First-principles data

DD-RSH-CAM predicts that interstitial Ti in alpha-Al2O3 (space group R-3c) (remark: a lower state may be missing; this method missed its lab check) has a lowest stable charge state of -4 e.
r2SCAN with HSE06 band edges gives Mn on Hf's site in HfZrO4 (space group P-1) (an ordered alloy) (remark: a further charge may be stable; this method missed its lab check) a lowest stable charge state of -2 e.